| compound | system | method | remark | result |
|---|---|---|---|---|
| reaction of adsorbed Si3H8 with adsorbed Cl to give adsorbed SiH3SiH2SiH2 and HCl on the Si-terminated hexagonal MoSi2(10-11) surface | - | optB88-vdW//rev-vdW-DF2 | not checked against measurements; a bond is so stretched that an adsorbate may be little more than its pieces | reaction energy relative to isolated adsorbed species, without coadsorbate interactions 0.54 eV |
| H-terminated Si(100)-(2×1), one H per dimer atom | etch step F2(g) → F (on a further Si) + F (on its neighbour Si), with the surface's Si-Si parted (the first reaction of F2 near the Si-Si dimer bond of (*Si)2(*SiH)SiH; doped with As; As in place of a subsurface Si, two bonds from the site), surface area of 1.18 nm² per cell | HSE06-D3(BJ)//r²SCAN+rVV10 | not checked against measurements | reaction energy ΔE_r from the isolated reactants to the product -6.30 eV |
| surface step Rh(CH3C(O)CHC(CH2)O)(CO)2* → Rh(CO)2* + CH3C(O)CHC(CH2)O* on the Rh(211) surface | - | rev-vdW-DF2 | this method puts whole depositions too far uphill | reaction energy relative to isolated adsorbed species, without coadsorbate interactions -0.23 eV |
| bare Ru(0001) slab | reaction Ru(EtCp)2 → C14H17Ru* + H* (by C-H scission; Ru(EtCp)2 = bis(ethylcyclopentadienyl)ruthenium) at a full inhibitor layer of HCOOH (bound by HCOOH → CHO2* + ½ H2; 7.6 per nm²), less one molecule per cell,, A = 1.57 nm² per cell | rev-vdW-DF2//r²SCAN+rVV10 | not checked against measurements | reaction energy with the products still adsorbed, referenced to the separated reactants 0.74 eV |
| reaction Ir(C2H4)(Cp)* → Ir(Cp)* + C2H4* on Ir(111) | - | rev-vdW-DF2 | this method puts whole depositions too far uphill | reaction energy relative to isolated adsorbed species, without coadsorbate interactions -0.29 eV |
| loss of one H atom from adsorbed CH3NHCHCH2 to the Co/Si-terminated CoSi(100) surface, leaving CH3NHCCH2* and H* | - | r²SCAN+rVV10//rev-vdW-DF2 | not checked against measurements; the slab's lower magnetic state isn't used | reaction energy relative to isolated adsorbed species, without coadsorbate interactions 0.51 eV |
| elementary step SiI2N(C(CH3)(NCH3))(CH3)* → SiI2* + Me-amd* over Ni-terminated δ-Ni2Si(100) in the b < a < c setting | Me-amd: N,N'-dimethylacetamidinate | r²SCAN+rVV10//rev-vdW-DF2 | not checked against measurements; a bond is so stretched that an adsorbate may be little more than its pieces | reaction energy relative to isolated adsorbed species, without coadsorbate interactions -0.44 eV |
| NiAl(110) surface carrying 4.3 Cl atoms per nm² on its terrace | etch step *AlCl + *Cl → AlCl2(g) (the Al is an adatom, and takes Cl from the terrace), surface area of 0.92 nm² per cell | rev-vdW-DF2//r²SCAN+rVV10 | not checked against measurements; the open-shell product is less sure | reaction energy including product desorption 2.63 eV; product desorption energy 3.10 eV |
| N(CH3)2* + N2H4* → HN(CH3)2* + NH2NH* on Mo(111) | - | optB88-vdW//rev-vdW-DF2 | not checked against measurements | reaction energy relative to isolated adsorbed species, without coadsorbate interactions -0.57 eV |
| fluorine transfer from adsorbed Al(N(CH3)2)F to the Al-terminated RuAl(100) surface leaving adsorbed Al(N(CH3)2) | - | optB88-vdW//rev-vdW-DF2 | this method puts whole depositions too far uphill | reaction energy relative to isolated adsorbed species, without coadsorbate interactions 0.35 eV |
| B2(a) → 2 B(a), RhAl(110), Al/Rh termination | - | r²SCAN+rVV10//rev-vdW-DF2 | not checked against measurements | reaction energy relative to isolated adsorbed species, without coadsorbate interactions -0.57 eV |
| the reaction SiH3N(CH3)2* → SiH2N(CH3)2* + H* on Si-terminated HfSi(210) (axes b < c < a) | - | RPBE//rev-vdW-DF2 | not checked against measurements | reaction energy relative to isolated adsorbed species, without coadsorbate interactions -0.15 eV |